{"formula": "AgS3SrY", "sg": "Pnma, no. 62", "case": "v(S) center, site 4c at 0.12 0.25 0.87, in the growth that favours it most", "xc": "r2SCAN with HSE06 band edges", "remark": "further charges may be stable", "defect formation enthalpy with the Fermi energy at midgap [eV]": 1.91}